Simulation summary

intermetallic Au6ZnCu2 (#2)
functional: PBEsol+D3(BJ)
remark: doubtful: it includes the strain energy of another functional's geometry
mixing enthalpy with respect to C2/m Au2Cu and C2/m Au2Zn: -6.474 meV/atom

intermetallic Au6Zn2Cu (#2)
functional: vdW-DF3-opt1
remark: doubtful: the cell and its end members may not have kept one structure
mixing enthalpy with respect to C2/m Au2Cu and C2/m Au2Zn: -7.288 meV/atom